Calculated properties

1. bare Mo(110) versus amorphous TiO2 with 4.1 OH per nm², initial uptake of MoO2Cl2 after the inhibitor 3-hexyne (100 Pa; a full layer wherever it stays), precursor at 10 Pa: transition-state theory on rev-vdW-DF2//r²SCAN+rVV10 (no better than guessing on published processes) (remark: this method missed its lab check on sticking probabilities; first steps on ideal surfaces, not a film's selectivity; one patch of a glass that a learned potential made; this approach missed its lab check on selectivity; uptake on Mo(110) is rough; uptake on TiO2 is rough) log10 of the uptake selectivity for Mo(110) over TiO2 (ratio of rates) at 250 °C -7.7, log10 of the uptake selectivity for Mo(110) over TiO2 (ratio of rates) at 400 °C -6.6, log10 of the uptake selectivity for Mo(110) over TiO2 (ratio of rates) at 550 °C -5.5